When Mo₂AlCo₅ (space group Amm2, No. 38) is calculated with HSE03, the density of states within about 0.2 eV of the Fermi energy is 0.444 states/eV per atom, the electron spin polarization in an energy window around EF is -3.01 % and the maximum spin magnetic moment on a single atom is 1.939 μB.